Calculated properties

Q: What does PBEsol give for the band of the wag of CH2 bonded to two C (one mode per cell) at the reacting site after the step Si-H* + Si(nPr)(OMe)3 → Si-Si(nPr)(OMe)2* + MeOH on (2×1)-reconstructed Si(100) surface with each dimer atom capped by a single H (1.2 nm² cell) (remark: the product may have lower forms)?
A: The harmonic wavenumber is 1299 cm-1.

Task: estimate the r²SCAN+rVV10 result for a gain peak (mostly the antisymmetric C-H stretch of CH3 bonded to N; the higher in wavenumber of 2 such) in the infrared difference spectrum (after less before, reacting groups only, field normal to the surface, 20 cm-1 line width) of the step O-H* + HfCp(NMe2)3 → O-Hf(C5H5)(NMe2)2* + HNMe2 on SiO$_2$(101) (α-cristobalite, 4.9 single silanols/nm²) (1.6 nm² cell) (remark: such values missed their lab check in r2SCAN+rVV10; the product may have lower forms).
Answer: harmonic wavenumber 3109 cm-1

Task: estimate the rev-vdW-DF2 result for the band of the wag of NH2 bonded to Mo (mixed with the Mo-N stretch of NH2 bonded to Mo; one mode per cell) at the reacting site after the step N-MoCl4* + NH3 → N-MoCl3(NH2)* + HCl (earlier: MoCl5 binds at N-H and loses Cl as HCl; one surface proton had also moved) on β-Si$_3$N$_4$(0001) functionalized with NH$_2$ at 6.0/nm² and NH at 6.0/nm² (1.5 nm² cell) (remark: such values missed their lab check in r2SCAN+rVV10; the product may have lower forms; less sure, as it couples to atoms that were held).
Answer: harmonic wavenumber 495 cm-1